When WRh5Zn4 (space group P4/mmm) is calculated with r2SCAN, the optical reflectivity R at 450 nm is 52 %, the optical reflectivity R at 550 nm is 54 %, the optical reflectivity R at 633 nm is 58 % and the optical reflectivity R at 650 nm is 59 %.
When CaPd$_2$P (space group Pnma, #62) is calculated with r2SCAN, the optical reflectivity R at 450 nm is 43 %, the optical reflectivity R at 550 nm is 42 %, the optical reflectivity R at 633 nm is 46 % and the optical reflectivity R at 650 nm is 45 %.
When ScPd$_8$Bi$_2$ (space group C2/m, #12) is calculated with r2SCAN, the optical reflectivity R at 450 nm is 56 %, the optical reflectivity R at 550 nm is 57 %, the optical reflectivity R at 633 nm is 59 % and the optical reflectivity R at 650 nm is 60 %.
We ran r2SCAN+rVV10 on Sr$_3$ScHf$_2$As$_6$ (space group C2/m, #12) and found that its optical reflectivity R at 450 nm is 30 %, its optical reflectivity R at 550 nm is 40 %, its optical reflectivity R at 633 nm is 39 % and its optical reflectivity R at 650 nm is 39 %.
When Sr2Pd4In3Sb (space group P-4m2) is calculated with r2SCAN, the optical reflectivity R at 450 nm is 50 %, the optical reflectivity R at 550 nm is 69 %, the optical reflectivity R at 633 nm is 73 % and the optical reflectivity R at 650 nm is 74 %.
We ran r2SCAN+rVV10 on La$_4$AsP$_2$S (space group Imma, #74) and found that its optical reflectivity R at 450 nm is 29 %, its optical reflectivity R at 550 nm is 30 %, its optical reflectivity R at 633 nm is 29 % and its optical reflectivity R at 650 nm is 29 %.
When BaAg6Sn2 (space group P4/mmm) is calculated with r2SCAN, the optical reflectivity R at 450 nm is 56 %, the optical reflectivity R at 550 nm is 61 %, the optical reflectivity R at 633 nm is 58 % and the optical reflectivity R at 650 nm is 57 %.
When La2Ir3AuSn4 (space group P-4m2) is calculated with r2SCAN, the optical reflectivity R at 450 nm is 41 %, the optical reflectivity R at 550 nm is 45 %, the optical reflectivity R at 633 nm is 48 % and the optical reflectivity R at 650 nm is 48 %.
We ran r2SCAN on Sc$_2$ZrAg (space group Imm2, #44) and found that its optical reflectivity R at 450 nm is 56 %, its optical reflectivity R at 550 nm is 55 %, its optical reflectivity R at 633 nm is 56 % and its optical reflectivity R at 650 nm is 56 %.
When SrAg$_6$Al$_2$ (space group P4/mmm, #123) is calculated with r2SCAN, the optical reflectivity R at 450 nm is 72 %, the optical reflectivity R at 550 nm is 76 %, the optical reflectivity R at 633 nm is 78 % and the optical reflectivity R at 650 nm is 78 %.
When Sc$_2$Cu$_2$In (space group P4$_2$/mnm, #136) is calculated with r2SCAN, the optical reflectivity R at 450 nm is 52 %, the optical reflectivity R at 550 nm is 52 %, the optical reflectivity R at 633 nm is 53 % and the optical reflectivity R at 650 nm is 54 %.
We ran r2SCAN on TaV$_2$Rh (space group Ama2, #40) and found that its optical reflectivity R at 450 nm is 62 %, its optical reflectivity R at 550 nm is 70 %, its optical reflectivity R at 633 nm is 69 % and its optical reflectivity R at 650 nm is 69 %.